Relaxed structures from a DFT study of an Al vacancy near the interface of Al2O3 on Al0.25Ga0.75N(0001)

They can include metastable forms and reference structures, such as a clean host or a free molecule. Learned potentials proposed many of the starting structures, and made any amorphous part.

A periodic cell (Al70Ga56H4N75O79, charge +4, net moment 1 μB), relaxed in r2SCAN:
284
Lattice="11.4785 0 0 -0.4415 11.47 0 -0.3357 -0.4538 23.5157" pbc="T T T"
N 3.483 0.889 0.027
N 5.573 3.179 0.039
N 8.703 2.404 0.129
N 2.523 4 0.125
N 10.93 4.807 0.085
N 7.828 5.499 0.064
N 0.793 10.089 0.068
N 0.348 1.683 0.222
N 4.706 6.292 0.192
N 6.91 8.591 0.186
N 3.944 9.325 0.245
N 6.525 0.16 0.299
N 1.73 7.084 0.259
N 10.029 7.846 0.323
N 9.105 10.922 0.339
Al 5.179 1.462 0.689
Ga 2.186 2.184 0.678
Ga 10.443 3.03 0.681
Ga 7.335 3.726 0.653
Ga 4.327 4.471 0.727
Ga 1.198 5.264 0.747
Ga 2.566 10.61 0.71
Al 8.263 0.729 0.839
Ga 9.552 6.005 0.776
Ga 6.527 6.763 0.758
Al 3.481 7.571 0.818
Ga 0.343 8.339 0.813
Al 5.657 9.835 0.837
Ga 10.944 11.324 0.771
Ga 8.649 9.081 0.869
N 8.214 0.695 2.735
N 5.174 1.396 2.654
N 10.471 3.002 2.656
N 7.378 3.735 2.675
N 4.319 4.5 2.709
N 1.215 5.321 2.724
N 9.59 6.023 2.746
N 6.509 6.798 2.732
N 3.386 7.556 2.724
N 5.65 9.894 2.742
N 2.553 10.65 2.696
N 2.147 2.177 2.752
N 0.377 8.297 2.778
N 8.702 9.078 2.804
N 10.927 11.361 2.78
Al 3.473 0.896 3.239
Ga 0.299 1.738 3.182
Ga 2.55 4.049 3.239
Al 6.487 0.183 3.309
Ga 8.703 2.49 3.31
Ga 5.631 3.199 3.285
Ga 10.927 4.77 3.331
Ga 7.817 5.504 3.331
Ga 4.748 6.289 3.324
Al 1.672 7.048 3.344
Ga 10.051 7.801 3.348
Ga 3.871 9.348 3.317
Ga 0.83 10.078 3.303
Ga 9.088 10.877 3.288
Ga 6.93 8.569 3.377
N 6.507 0.18 5.231
N 3.417 0.866 5.212
N 0.276 1.747 5.24
Ga 2.103 2.199 5.344
N 8.766 2.476 5.282
N 5.63 3.213 5.27
N 2.535 4.011 5.267
N 10.917 4.721 5.299
N 7.802 5.541 5.303
N 4.782 6.31 5.303
N 1.652 7.042 5.263
N 10.025 7.843 5.322
N 6.976 8.56 5.348
N 3.826 9.385 5.296
N 0.82 10.125 5.329
N 9.133 10.838 5.321
Ga 11.357 -0.081 5.437
Ga 8.263 0.705 5.879
Ga 5.178 1.44 5.863
Al 10.469 2.996 5.909
Ga 7.408 3.737 5.901
Ga 4.324 4.509 5.863
Ga 1.186 5.267 5.913
Ga 9.59 6.025 5.901
Al 6.522 6.798 5.883
Ga 3.422 7.571 5.888
Ga 0.324 8.313 5.899
Al 8.718 9.07 5.892
Ga 5.628 9.863 5.882
Al 2.545 10.62 5.887
N 5.125 1.452 7.835
N 10.44 2.998 7.782
N 4.248 4.474 7.819
N 6.526 6.791 7.782
N 8.751 9.087 7.805
N 5.591 9.883 7.848
N 2.555 10.596 7.824
N 8.275 0.715 7.863
N 7.429 3.682 7.867
N 1.228 5.237 7.904
N 9.61 6.028 7.854
N 3.422 7.61 7.858
N 0.33 8.319 7.871
N 0.703 1.749 8.142
N 1.712 2.288 8.176
Ga 4.767 6.294 8.414
Ga 6.928 8.573 8.439
Ga 6.484 0.195 8.509
Al 8.778 2.457 8.471
Ga 5.63 3.246 8.454
Ga 10.878 4.715 8.514
Ga 7.841 5.51 8.468
Ga 1.682 7.026 8.513
Ga 10.042 7.774 8.534
Al 3.914 9.32 8.471
Ga 3.58 0.736 8.649
Al 2.588 4.165 8.553
Ga 8.864 10.786 8.599
Ga 1.055 9.826 8.701
N 4.763 6.272 10.328
N 8.781 2.451 10.355
N 5.597 3.266 10.378
N 2.644 3.971 10.403
N 7.808 5.533 10.415
N 6.939 8.704 10.364
N 3.849 9.415 10.357
N 9.242 10.869 10.429
N 6.463 0.209 10.462
N 3.372 0.885 10.521
N 10.868 4.69 10.482
N 1.688 7.025 10.474
N 10.063 7.75 10.466
N 0.86 10.027 10.55
Ga 7.403 3.718 10.932
Ga 1.205 5.204 10.937
N 0.299 1.647 10.968
Al 4.401 4.566 11.023
Ga 6.501 6.856 10.984
Ga 3.496 7.585 11.001
Ga 8.74 9.067 11.049
Al 5.599 9.906 11.021
Ga 8.279 0.701 11.105
Ga 5.161 1.531 11.101
Al 10.404 2.972 11.124
Ga 2.14 2.249 11.194
Ga 9.524 6 11.214
Ga 0.32 8.2 11.224
Al 2.576 10.577 11.191
Ga -0.519 11.219 11.306
H 8.362 0.546 12.622
O 7.326 3.327 12.741
O 1.185 5 12.741
O 6.606 7.374 12.723
O 5.31 9.931 12.742
O 4.762 4.77 12.76
O 3.88 7.482 12.784
O 9.075 8.945 12.842
O 4.711 2.034 12.865
O 10.372 3.018 12.922
O 2.58 10.769 12.941
O 8.999 6.096 13.023
O -0.238 10.65 13.036
O 1.89 2.466 13.053
O 0.247 7.843 13.075
Al 8.155 7.636 13.601
Al 5.695 3.388 13.667
Al 0.477 3.616 13.741
Al 5.33 8.31 13.735
Al 8.712 2.858 13.827
Al 4.012 6.039 13.826
Al 0.867 6.365 13.847
Al 4.155 10.757 13.893
Al 10.57 9.141 14.044
Al 3.317 2.173 14.07
Al 1.141 11.125 14.254
O 8.693 1.25 14.609
O -0.347 5.3 14.591
O 2.441 6.159 14.676
O 5.559 0.428 14.835
Al 9.353 5.696 14.834
O 6.977 8.571 14.77
O 4.186 3.545 14.865
O 5.128 6.788 14.92
O 4.253 9.313 14.893
O 3.118 0.65 15.008
O 9.641 7.596 14.989
O 0.444 0.789 15.079
O 6.751 2.915 15.077
O 9.05 3.952 15.105
O 0.742 9.606 15.146
O 9.471 10.186 15.15
Al 10.167 0.44 15.29
O 0.897 3.35 15.442
Al 7.066 1.078 15.47
O 7.541 5.862 15.511
Al 7.995 9.556 15.887
Al 6.526 7.235 16.04
Al 7.51 4.154 16.215
Al 4.539 0.76 16.397
Al -0.1 4.749 16.368
Al 2.379 6.366 16.448
O 7.268 11.026 16.448
Al 0.555 1.934 16.584
Al 4.353 3.874 16.619
Al 4.046 9.04 16.59
O 10.306 1.31 16.79
O 9.762 5.694 16.822
O 0.734 6.201 16.817
O 2.539 8.107 16.758
Al 0.997 9.087 16.806
Al 9.663 7.472 16.943
O 7.997 8.157 16.988
O 6.163 1.372 17.058
O 3.807 2.271 17.124
O 5.936 4.444 17.229
O 5.321 7.946 17.239
O 3.258 5.113 17.315
O 10.804 8.788 17.319
O 3.969 10.672 17.323
O -0.197 3.428 17.58
O 8.489 3.721 17.697
Al 7.157 0.319 17.975
O 1.524 1.334 18.012
Al 9.608 2.4 17.98
O 1.574 9.808 18.377
Al 9.075 5.258 18.585
O 8.488 1.128 18.682
Al 3.24 2.23 18.802
O 9.726 7.103 18.874
Al 5.07 7.585 18.962
Al 10.279 9.233 18.985
Al 1.523 -0.083 19.111
Al 5.884 4.555 19.058
O 5.901 10.723 19.116
O 2.101 3.592 19.241
O 8.682 10.03 19.225
Al 4.09 10.577 19.239
O -0.629 10.937 19.186
Al 2.917 5.224 19.259
O 4.64 5.924 19.328
O 1.672 6.566 19.346
O 3.748 8.737 19.289
Al 0.28 3.358 19.36
O 3.395 0.531 19.49
O 10.56 2.065 19.499
O 4.773 3.196 19.513
O 10.634 4.838 19.545
Al 1.947 8.368 19.532
Al 9.85 0.399 19.578
O 7.515 5.143 19.58
Al -0.182 6.585 19.711
Al 7.106 9.613 19.732
O 6.504 8.015 19.812
O 0.113 8.441 19.963
O 1.575 -0.342 21.035
O 6.684 1.965 21.209
O 0.533 3.51 21.241
O 3.02 5.051 21.185
O 3.983 10.538 21.21
O 9.293 0.531 21.306
O 3.401 2.206 21.443
Al 5.209 2.845 21.374
O 5.78 4.663 21.418
O 2.039 8.582 21.357
Al 3.179 0.381 21.527
O 8.905 3.764 21.464
Al 7.573 5.048 21.496
O 10.824 6.305 21.473
O 7.223 9.678 21.51
O 8.011 6.84 21.613
O 4.823 7.557 21.599
O 10.015 9.204 21.635
Al 0.462 9.514 21.611
Al 8.309 2.034 21.733
Al 2.229 3.555 21.734
Al 10.57 4.473 21.658
Al 6.619 7.99 21.741
Al 4.463 5.812 21.826
Al 3.669 8.917 21.883
Al 9.618 7.464 22.002
Al 8.736 10.396 22.02
H 0.019 1.195 22.713
H 6.212 -0.321 22.787
H 1.367 6.663 22.752

A periodic cell (Al70Ga56H4N75O79, charge +3), relaxed in r2SCAN:
284
Lattice="11.4785 0 0 -0.4415 11.47 0 -0.3357 -0.4538 23.5157" pbc="T T T"
N 3.49 0.892 0.007
N 5.58 3.18 0.057
N 2.532 4.004 0.11
N 10.945 4.802 0.104
N 7.841 5.501 0.086
N 0.797 10.099 0.057
N 0.351 1.69 0.185
N 8.717 2.406 0.153
N 4.713 6.295 0.213
N 6.921 8.596 0.196
N 6.534 0.167 0.313
N 1.737 7.094 0.266
N 10.039 7.855 0.328
N 3.95 9.335 0.252
N 9.111 10.928 0.329
Al 5.172 1.454 0.719
Ga 2.178 2.184 0.702
Ga 10.475 3.015 0.731
Ga 7.348 3.724 0.682
Ga 2.563 10.627 0.743
Ga 4.319 4.471 0.756
Ga 1.222 5.269 0.775
Ga 9.576 6.014 0.797
Ga 6.538 6.771 0.784
Al 3.485 7.584 0.84
Ga 0.356 8.363 0.84
Ga 10.954 11.347 0.792
Al 8.277 0.722 0.874
Ga 8.666 9.102 0.898
Al 5.663 9.843 0.859
N 5.171 1.401 2.67
N 2.149 2.18 2.684
N 10.508 2.983 2.694
N 7.391 3.74 2.691
N 4.315 4.501 2.723
N 1.238 5.324 2.731
N 6.52 6.811 2.745
N 3.397 7.571 2.731
N 2.549 10.675 2.708
N 10.943 11.384 2.742
N 8.235 0.692 2.756
N 9.604 6.032 2.757
N 0.389 8.321 2.788
N 8.723 9.106 2.823
N 5.658 9.903 2.752
Al 6.5 0.193 3.338
Al 3.439 0.936 3.31
Ga 0.364 1.709 3.324
Ga 8.731 2.479 3.332
Ga 5.631 3.198 3.308
Ga 2.538 3.991 3.307
Ga 10.955 4.766 3.342
Ga 4.746 6.296 3.344
Ga 3.864 9.375 3.338
Ga 7.832 5.514 3.351
Al 1.681 7.06 3.362
Ga 10.071 7.822 3.373
Ga 6.949 8.594 3.402
Ga 0.808 10.13 3.377
Ga 9.162 10.908 3.382
N 3.407 0.898 5.226
N 6.521 0.193 5.254
N 0.317 1.742 5.296
N 8.767 2.486 5.298
N 5.636 3.228 5.275
N 2.54 4.008 5.257
N 10.932 4.743 5.296
N 7.812 5.558 5.311
N 4.794 6.33 5.306
N 1.664 7.061 5.267
N 10.036 7.859 5.332
N 3.837 9.4 5.296
N 0.827 10.144 5.33
N 9.168 10.864 5.35
N 6.991 8.578 5.36
Ga -0.081 -0.049 5.948
Ga 8.283 0.697 5.919
Ga 5.16 1.443 5.881
Ga 2.107 2.212 5.899
Al 10.503 2.999 5.898
Ga 7.407 3.75 5.902
Ga 4.31 4.525 5.872
Ga 1.221 5.279 5.924
Ga 9.611 6.043 5.904
Al 6.529 6.821 5.901
Ga 3.428 7.596 5.907
Ga 0.347 8.351 5.927
Al 8.736 9.102 5.923
Ga 5.628 9.873 5.899
Al 2.551 10.643 5.916
N 10.345 3.107 7.741
N 5.157 1.455 7.844
N 2.304 2.312 7.786
N 4.28 4.527 7.816
N 6.535 6.822 7.794
N 8.746 9.097 7.835
N 2.57 10.609 7.827
N 8.281 0.712 7.945
N 7.414 3.722 7.865
N 1.251 5.256 7.906
N 9.614 6.045 7.852
N 3.437 7.635 7.865
N 0.351 8.326 7.885
N 5.58 9.875 7.86
N -0.529 11.234 7.862
Al 8.752 2.493 8.428
Ga 5.603 3.25 8.427
Ga 4.761 6.319 8.418
Ga 6.954 8.62 8.445
Ga 6.458 0.177 8.457
Ga 3.364 0.918 8.514
Al 2.571 4.011 8.481
Ga 10.927 4.739 8.5
Ga 7.843 5.543 8.458
Ga 1.693 7.066 8.506
Ga 10.068 7.808 8.516
Al 3.853 9.38 8.473
Ga 9.216 10.872 8.499
Ga 0.835 10.105 8.576
N 4.765 6.277 10.339
N 8.78 2.492 10.357
N 5.591 3.274 10.367
N 2.643 3.975 10.383
N 7.818 5.549 10.412
N 6.931 8.702 10.379
N 3.857 9.42 10.372
N 6.456 0.208 10.49
N 3.365 0.885 10.478
N 10.879 4.704 10.467
N 1.696 7.034 10.474
N 10.06 7.764 10.462
N 0.84 10.039 10.532
N 9.205 10.88 10.511
Ga 8.273 0.695 10.618
N 0.288 1.635 10.846
Ga 7.376 3.75 10.893
Ga 1.238 5.205 10.888
Ga 5.099 1.531 11.027
Al 4.367 4.562 10.996
Ga 6.496 6.863 10.967
Ga 3.493 7.599 10.98
Ga 8.731 9.075 11.025
Al 5.586 9.89 11.012
Ga 2.075 2.222 11.074
Al 10.484 2.945 11.054
Al 2.55 10.594 11.118
Ga 9.548 6.007 11.186
Ga 0.342 8.246 11.157
Ga -0.039 -0.187 11.272
O 7.335 3.344 12.717
O 1.184 5.013 12.712
O 6.601 7.344 12.73
O 4.74 4.737 12.764
O 3.884 7.486 12.778
O 9.049 8.958 12.844
O 5.349 9.926 12.751
O 4.769 1.983 12.851
O 10.393 3.063 12.88
O 2.575 10.751 12.909
O 1.925 2.469 13.022
O 9.003 6.083 13.022
O 0.235 7.861 13.047
O -0.283 10.699 13.07
H 8.635 0.442 13.517
Al 5.707 3.351 13.631
Al 8.152 7.626 13.576
Al 8.768 2.976 13.717
Al 0.549 3.595 13.671
Al 5.328 8.294 13.714
Al 4.007 6.04 13.797
Al 0.867 6.378 13.794
Al 4.142 10.724 13.854
Al 3.353 2.129 13.998
Al 10.58 9.119 13.988
O 8.794 1.108 14.204
Al 1.176 11.085 14.21
O -0.337 5.354 14.598
O 2.434 6.149 14.66
O 5.532 0.383 14.83
Al 9.37 5.71 14.824
O 6.97 8.567 14.768
O 4.264 3.445 14.872
O 5.122 6.768 14.915
O 4.242 9.292 14.877
O 3.133 0.629 14.986
O 6.872 2.813 15.047
O 9.62 7.602 14.988
O 0.543 0.761 15.12
O 9.08 3.933 15.095
O 0.75 9.587 15.136
O 9.468 10.176 15.128
Al 10.317 0.38 15.219
O 0.883 3.361 15.402
Al 6.947 1.065 15.518
O 7.538 5.835 15.513
Al 7.992 9.553 15.871
Al 6.517 7.222 16.019
Al 7.536 4.135 16.207
Al -0.095 4.748 16.338
Al 4.449 0.728 16.392
Al 2.371 6.343 16.431
O 7.301 11.094 16.372
O 10.201 1.428 16.578
Al 0.565 1.962 16.552
Al 4.341 3.838 16.61
Al 4.034 9.01 16.571
O 2.529 8.084 16.749
O 9.756 5.696 16.811
Al 0.995 9.078 16.8
O 0.746 6.161 16.873
Al 9.654 7.476 16.935
O 7.989 8.172 16.986
O 6.093 1.329 17.084
O 3.765 2.254 17.144
O 5.945 4.378 17.199
O 5.323 7.935 17.228
O 3.271 5.096 17.292
O 10.798 8.787 17.312
O 3.945 10.638 17.309
O -0.193 3.415 17.553
O 8.495 3.717 17.689
Al 9.618 2.397 17.932
Al 7.153 0.301 17.964
O 1.461 1.308 17.985
O 1.571 9.797 18.372
O 8.507 1.107 18.618
Al 9.088 5.257 18.576
Al 3.291 2.24 18.851
O 9.722 7.104 18.867
Al 5.901 4.544 19.029
Al 5.073 7.572 18.953
Al 10.271 9.213 18.991
Al 1.512 -0.088 19.096
O 5.9 10.694 19.085
O 2.115 3.583 19.227
O 8.667 10.023 19.196
Al 4.076 10.557 19.228
O -0.644 10.923 19.174
Al 0.286 3.351 19.34
Al 2.926 5.222 19.252
O 4.658 5.902 19.29
O 3.747 8.718 19.272
O 1.687 6.556 19.361
O 3.392 0.523 19.461
O 10.56 2.051 19.451
O 4.814 3.183 19.515
O 10.648 4.834 19.508
Al 1.948 8.36 19.535
Al 9.842 0.392 19.571
O 7.522 5.131 19.57
Al -0.176 6.572 19.703
Al 7.104 9.592 19.73
O 6.503 7.996 19.811
O 0.116 8.425 19.956
O 1.575 -0.342 21.014
O 6.701 1.973 21.226
O 0.538 3.506 21.22
O 3.047 5.038 21.174
O 3.98 10.529 21.186
O 9.28 0.529 21.289
O 3.414 2.206 21.411
Al 5.222 2.853 21.392
O 5.791 4.667 21.436
O 2.044 8.586 21.352
Al 3.177 0.373 21.543
O 8.92 3.764 21.467
Al 7.584 5.046 21.494
O 10.814 6.288 21.462
O 7.224 9.672 21.5
O 8.014 6.832 21.616
O 4.821 7.551 21.599
O 10.009 9.199 21.61
Al 0.469 9.519 21.622
Al 2.235 3.553 21.739
Al 10.586 4.463 21.694
Al 8.325 2.036 21.77
Al 6.62 7.986 21.758
Al 4.467 5.809 21.858
Al 3.669 8.919 21.9
Al 9.625 7.461 22.011
Al 8.736 10.395 22.025
H 0.012 1.212 22.678
H 6.226 -0.308 22.802
H 1.371 6.675 22.761

A periodic cell (Al70Ga56H4N75O79, charge +3), relaxed in r2SCAN:
284
Lattice="11.4785 0 0 -0.4415 11.47 0 -0.3357 -0.4538 23.5157" pbc="T T T"
N 3.487 0.889 0.022
N 5.574 3.179 0.041
N 8.707 2.404 0.131
N 2.526 4.002 0.12
N 10.935 4.808 0.085
N 7.833 5.5 0.064
N 0.797 10.092 0.07
N 0.35 1.684 0.213
N 4.709 6.293 0.192
N 6.913 8.592 0.187
N 3.946 9.327 0.247
N 6.526 0.162 0.301
N 1.733 7.085 0.261
N 10.033 7.847 0.322
N 9.108 10.923 0.339
Al 5.177 1.463 0.695
Ga 2.187 2.186 0.68
Ga 10.45 3.029 0.687
Ga 7.338 3.727 0.657
Ga 4.327 4.471 0.732
Ga 2.569 10.615 0.717
Al 8.266 0.73 0.842
Ga 1.204 5.263 0.754
Ga 9.557 6.005 0.779
Ga 6.53 6.763 0.761
Al 3.484 7.572 0.821
Ga 0.347 8.342 0.817
Al 5.66 9.836 0.841
Ga 10.947 11.329 0.777
Ga 8.654 9.082 0.872
N 8.215 0.694 2.736
N 5.171 1.396 2.659
N 2.15 2.177 2.722
N 10.48 2.998 2.659
N 7.382 3.734 2.674
N 4.317 4.498 2.712
N 1.222 5.317 2.728
N 9.594 6.022 2.746
N 6.512 6.797 2.732
N 3.389 7.558 2.725
N 5.652 9.893 2.743
N 2.555 10.656 2.703
N 0.382 8.297 2.78
N 8.707 9.079 2.805
N 10.931 11.366 2.78
Ga 0.318 1.742 3.203
Al 6.487 0.184 3.314
Al 3.462 0.909 3.256
Ga 8.708 2.49 3.315
Ga 5.633 3.199 3.292
Ga 2.549 4.03 3.255
Ga 10.932 4.768 3.338
Ga 7.821 5.503 3.337
Ga 4.749 6.287 3.329
Al 1.676 7.045 3.349
Ga 3.872 9.35 3.323
Ga 0.831 10.081 3.312
Ga 9.094 10.879 3.295
Ga 10.054 7.8 3.354
Ga 6.934 8.569 3.382
N 6.507 0.179 5.232
N 3.409 0.874 5.225
N 0.281 1.748 5.249
N 8.768 2.474 5.278
N 5.633 3.212 5.271
N 2.538 4.005 5.27
N 10.92 4.719 5.299
N 7.806 5.54 5.305
N 4.785 6.31 5.304
N 1.655 7.04 5.264
N 10.028 7.842 5.323
N 6.98 8.559 5.349
N 3.828 9.385 5.297
N 0.821 10.125 5.335
N 9.135 10.838 5.322
Ga 11.359 -0.079 5.458
Ga 2.097 2.201 5.476
Ga 8.264 0.706 5.888
Ga 5.18 1.44 5.874
Al 10.467 2.994 5.929
Ga 7.412 3.734 5.911
Ga 4.327 4.508 5.872
Ga 1.19 5.263 5.923
Ga 9.595 6.021 5.911
Al 6.526 6.797 5.89
Ga 3.424 7.57 5.896
Ga 0.328 8.311 5.908
Al 8.722 9.069 5.901
Ga 5.631 9.863 5.89
Al 2.549 10.62 5.898
N 5.126 1.45 7.839
N 10.416 3.004 7.779
N 4.252 4.472 7.821
N 6.53 6.789 7.785
N 8.756 9.09 7.807
N 2.565 10.593 7.826
N 8.272 0.715 7.862
N 7.424 3.681 7.871
N 1.235 5.222 7.905
N 9.615 6.029 7.858
N 3.426 7.606 7.861
N 0.337 8.313 7.873
N 5.596 9.879 7.851
N 1.784 2.257 8.104
N 0.78 1.706 8.284
Ga 4.769 6.288 8.421
Ga 6.936 8.572 8.447
Ga 6.484 0.195 8.518
Al 8.785 2.458 8.482
Ga 5.633 3.243 8.464
Ga 10.878 4.694 8.521
Ga 7.847 5.505 8.474
Ga 1.685 7.012 8.52
Ga 10.047 7.772 8.54
Al 3.917 9.318 8.478
Al 2.59 4.133 8.556
Ga 8.868 10.794 8.608
Ga 3.571 0.745 8.658
Ga 1.064 9.824 8.708
N 4.768 6.266 10.332
N 8.784 2.445 10.363
N 5.607 3.264 10.386
N 2.65 3.962 10.405
N 7.814 5.527 10.419
N 6.947 8.697 10.369
N 3.858 9.406 10.361
N 9.243 10.864 10.431
N 6.465 0.205 10.465
N 3.384 0.881 10.528
N 10.873 4.68 10.483
N 1.691 7.018 10.478
N 10.068 7.744 10.468
N 0.871 10.018 10.55
N 0.317 1.645 10.738
Ga 7.42 3.707 10.939
Ga 1.21 5.188 10.931
Al 4.396 4.554 11.023
Ga 6.508 6.849 10.986
Ga 3.498 7.578 11.002
Ga 8.757 9.074 11.045
Al 5.606 9.902 11.021
Ga 8.288 0.696 11.104
Ga 5.156 1.529 11.102
Al 10.478 2.9 11.082
Ga 2.058 2.218 11.156
Ga 9.539 5.982 11.21
Ga 0.325 8.212 11.218
Al 2.58 10.578 11.186
Ga -0.039 -0.152 11.251
H 8.345 0.537 12.623
O 1.186 5.002 12.742
O 6.605 7.367 12.727
O 5.315 9.922 12.743
O 7.344 3.341 12.757
O 4.769 4.772 12.759
O 3.877 7.472 12.789
O 9.074 8.95 12.841
O 4.743 2.032 12.878
O 10.39 3.021 12.905
O 2.591 10.768 12.94
O 1.911 2.469 13.049
O 9.002 6.1 13.021
O -0.229 10.67 13.003
O 0.248 7.852 13.073
Al 8.158 7.639 13.595
Al 5.711 3.397 13.665
Al 0.504 3.584 13.712
Al 5.326 8.302 13.729
Al 8.766 2.871 13.794
Al 4.006 6.027 13.831
Al 0.862 6.367 13.834
Al 4.162 10.755 13.889
Al 10.578 9.17 14.009
Al 3.334 2.182 14.05
Al 1.14 11.14 14.224
O 8.699 1.274 14.608
O -0.35 5.33 14.605
O 2.431 6.165 14.682
O 5.571 0.416 14.838
Al 9.351 5.703 14.825
O 6.974 8.572 14.768
O 4.177 3.567 14.86
O 5.123 6.784 14.924
O 4.25 9.309 14.889
O 3.13 0.663 15.003
O 9.627 7.604 14.991
O 0.447 0.798 15.071
O 6.722 2.924 15.101
O 9.045 3.957 15.098
O 0.748 9.627 15.138
O 9.476 10.196 15.135
Al 10.169 0.45 15.277
O 0.879 3.357 15.434
Al 7.069 1.096 15.463
O 7.54 5.866 15.517
Al 8.002 9.56 15.872
Al 6.523 7.24 16.035
Al 7.512 4.155 16.209
Al 4.541 0.761 16.386
Al -0.105 4.747 16.358
O 7.283 11.034 16.439
Al 2.368 6.361 16.452
Al 0.556 1.937 16.573
Al 4.361 3.88 16.611
Al 4.04 9.037 16.584
O 10.31 1.303 16.789
O 9.756 5.699 16.829
O 2.529 8.108 16.758
Al 0.998 9.106 16.795
O 0.738 6.173 16.866
Al 9.659 7.479 16.93
O 7.996 8.172 16.99
O 6.164 1.365 17.061
O 3.816 2.277 17.122
O 5.939 4.452 17.235
O 5.318 7.948 17.238
O 3.269 5.119 17.319
O 10.809 8.789 17.312
O 3.967 10.671 17.318
O -0.202 3.425 17.577
O 8.49 3.718 17.695
Al 7.166 0.314 17.965
O 1.526 1.338 18.006
Al 9.612 2.399 17.974
O 1.577 9.814 18.373
Al 9.078 5.26 18.578
O 8.491 1.126 18.681
Al 3.245 2.234 18.796
O 9.73 7.116 18.878
Al 5.071 7.587 18.959
Al 10.28 9.226 18.98
Al 1.524 -0.078 19.107
Al 5.888 4.558 19.058
O 5.905 10.72 19.109
O 2.104 3.594 19.237
O 8.686 10.03 19.229
Al 4.093 10.58 19.229
O -0.627 10.934 19.183
Al 2.922 5.226 19.255
O 4.645 5.927 19.335
O 3.75 8.74 19.289
Al 0.281 3.36 19.353
O 1.683 6.57 19.359
O 3.399 0.535 19.487
O 10.564 2.064 19.498
O 4.777 3.199 19.517
O 10.636 4.841 19.541
Al 1.95 8.373 19.529
Al 9.853 0.398 19.575
O 7.52 5.144 19.582
Al -0.176 6.587 19.703
Al 7.109 9.611 19.73
O 6.504 8.015 19.813
O 0.118 8.445 19.962
O 1.577 -0.338 21.032
O 6.689 1.969 21.212
O 0.536 3.513 21.236
O 3.026 5.05 21.184
O 3.988 10.541 21.207
O 9.296 0.531 21.305
O 3.405 2.208 21.443
Al 5.212 2.848 21.377
O 5.785 4.666 21.421
O 2.043 8.589 21.356
Al 3.182 0.383 21.527
O 8.911 3.766 21.465
Al 7.578 5.05 21.497
O 10.829 6.306 21.469
O 7.226 9.679 21.508
O 8.015 6.842 21.613
O 4.824 7.56 21.603
O 10.019 9.205 21.636
Al 0.466 9.519 21.611
Al 8.314 2.036 21.736
Al 2.232 3.556 21.733
Al 10.575 4.475 21.659
Al 6.621 7.992 21.743
Al 4.466 5.814 21.826
Al 3.672 8.922 21.885
Al 9.624 7.465 22.001
Al 8.74 10.397 22.02
H 0.016 1.194 22.704
H 6.211 -0.317 22.79
H 1.368 6.662 22.755
